Calculated properties

Formula  Symmetry  System  Functional  Remark  Result
SnSiO4  C2, No. 5  (100) face, 5.0 Å film  HSEsol  doubtful: the k-points may have missed a band edge, or a crossing of bands  E_vac − E_CBM 7.26 eV
NbZrTi2Si4  Pm  Ge substituting for Si (site 1 of 4), 12.5% Ge  DFT-PBEsol  -  density of states within about 0.4 eV of the Fermi energy 0.440 states/eV per atom
LiSbO3  R-3  (11-20) surface, 5.2 Å film  r²SCAN+D3(BJ)  -  E_vac − E_VBM 7.31 eV
WSiC2  P3m1, No. 156  N_C defect (next to 3 Si and 1 W), 1 in 16  r²SCAN+rVV10  -  density of states within about 0.4 eV of the Fermi energy 0.310 states/eV per atom
K2PtH4  I4/mmm, No. 139  (100) face, 8.5 Å film  DFT-PBEsol  -  specific surface energy 0.26 J m⁻²
Ag2GeS3  Cmc21, No. 36  (100) face, 11.7 Å film  DFT (r2SCAN)  doubtful: it includes the strain energy of another functional's geometry  specific surface energy 0.18 J m⁻²
Pb2Si2GeC3  Fmm2, No. 42  -  DFT-PBEsol  -  crystal density 7.282 g/cm3; average nearest-neighbour interatomic distance 2.058 Å; a-axis length 6.524 Å; length of lattice vector b 7.378 Å; lattice constant c 10.98 Å; average nearest-neighbor distance around Ge (CN = 4) 2.520 Å
Ga3AlAs4  P3m1, No. 156  (11-20) face, 6.1 Å film  DFT-PBEsol  doubtful: it includes the strain energy of another functional's geometry  specific surface energy 0.70 J m⁻²
ScGaO3  R3c, No. 161  -  DFT-PBEsol  -  crystal density 5.087 g/cm3; average nearest-neighbour interatomic distance 1.960 Å; a-axis length 5.172 Å; lattice constant c 13.76 Å; average nearest-neighbor distance around Ga (CN = 6) 2.022 Å
fcc Pd  -  Zn_Pd defect, 1 in 27  DFT-PBE  doubtful  density of states within about 0.4 eV of the Fermi energy 1.392 states/eV per atom
PdGa2Al2Ge  R3m  (11-20) surface, 6.4 Å film  DFT-PBEsol  -  density of states within about 0.2 eV of the Fermi energy 0.405 states/eV per atom
RhPt  P4/mmm, No. 123  (110) face, 9.6 Å film  DFT-PBE  doubtful: it includes the strain energy of another functional's geometry  specific surface energy 2.12 J m⁻²
CuInW2O8  C2/c, No. 15  -  DFT-PBE  -  ΔH_f -1.83 eV atom⁻¹
SiO2  P6322, No. 182  S_O defect (site 2 of 2), 1 in 24  DFT-PBE  -  a-axis length 5.087 Å; lattice constant c 8.841 Å; ⟨d_NN⟩ (dopant site, 2-fold coordination) 2.106 Å; ΔV_atom/V_atom 1.902 %
CaB6  Pm-3m, No. 221  Hf_Ca defect, 1 in 8  SCAN  doubtful: it includes the strain energy of another functional's geometry  substitution energy E_sub 3.30 eV
CrB2  -  (11-20) thin film, about 7 Å thick, with Mo for the outermost Cr  DFT-PBEsol  -  density of states within about 0.2 eV of the Fermi energy 0.672 states/eV per atom; near-E_F spin polarization 7.04 %; highest spin moment of any atom 0.424 μB